Q: What does PET-OMat-S (machine-learned potential) give for Rh2CuAl3 (P4/mmm, #123)?
A: The minimum optical phonon frequency ω_min at the Γ point (imaginary modes negative) is 104.2 cm⁻¹.